DFT results

When Co<sub>2</sub>FeSi (Fm-3m) is calculated with PBE+D2, the net moment is 1.32 μB/atom. In the lab, Co2FeSi (Fm-3m) shows a saturation moment per atom of 1.49 μB.